Calculations on K3BAs2 (C2/c) with r²SCAN+rVV10 and r²SCAN yield a hole Frohlich coupling of 3.28, a hole polaron binding of 67 meV, a hole polaron mass of 2.3 m_e and a mean longitudinal polar phonon of 20 meV. Calculations on monoclinic barium strontium calcium sulfide (Ba3Sr2CaS6) (C2/m) with r²SCAN+rVV10 and r²SCAN yield a hole Frohlich coupling of 2.55, a hole polaron binding of 91 meV, a hole polaron mass of 1.4 m_e and a mean longitudinal polar phonon of 35 meV.